Within DFT (r2SCAN), SrPtAuIn (space group R3m) is found to have an unscreened intraband plasma energy of 5.70 eV, a minimum unscreened ħω_p over polarizations of 3.34 eV, a first (lowest) plasmon energy of 10.15 eV, a plasmonic FOM (−Re ε/Im ε) at 633 nm of 1.1, a solar absorptance αs (opaque) of 36 % and a T_vis of a 10 nm film of 51 %.
Fr2CrSe2 (space group No. 72) was studied in r2SCAN+rVV10, where its n-type DOS effective mass equals 9.9 m0, its effective DOS Nc (T = 300 K) equals 7.9e+20 cm⁻³, its energy separation to the next conduction band of the same spin equals 0.46 eV, its effective mass of a hole (m*h) equals 7.9 m0, its effective hole mass for density of states calculations equals 8.6 m0 and its valence-band effective DOS at 300 K equals 6.3e+20 cm⁻³.
Within DFT (r2SCAN), ZnSnP2O7 (space group No. 2) is found to have a hole effective mass at 10° from [10−1] of 1.2 m0, a hole effective mass at 4° from [1−11] of 1.9 m0 and an effective hole mass along a direction 19 degrees from the crystallographic b axis of 2.8 m0.
C8H14O4 (space group No. 14) was studied in r2SCAN+rVV10, where its E_form equals -0.42 eV/atom.
Within r2SCAN+U, NiSb2O6 (space group P321) is found to have a number of electrons in occupied 2p states per O atom of 5.1 and a VBM-referenced center of mass of the occupied O 2p partial DOS of -3.16 eV.
Within DFT (r2SCAN), VRh6Pd (space group No. 123) is found to have an intraband plasma frequency of 5.91 eV, an rms electron group velocity at EF of 4.40 ×10⁵ m/s, a bulk resistivity × electron mean free path of 6.71 ×10⁻¹⁶ Ω m², a minimum unscreened plasma frequency of 5.19 eV, a highest plasma frequency ωp in any direction of 6.23 eV and a ρλ along the most favorable axis of 6.15 ×10⁻¹⁶ Ω m².
Within r2SCAN+rVV10, the 119Sn Mössbauer parameters of Ba2SnTeSe5 (space group No. 36) is found to have a Sn IS vs. CaSnO3 or SnO2 of 2.18 mm/s, a tin quadrupole splitting Δ of 0.68 mm/s, a Vzz at the Sn nucleus of -7.25 ×10²¹ V/m² and an electric field gradient asymmetry η at the tin nucleus of 0.91.
Within DFT (r2SCAN), EuPu2H8 (space group Immm) is found to have a Eu-site μ_spin magnitude (incl. SOC) of 6.48 Bohr magnetons, a Pu-site μ_spin magnitude (incl. SOC) of 4.13 Bohr magnetons and a total spin moment (SOC included) of 16.66 μB per formula unit.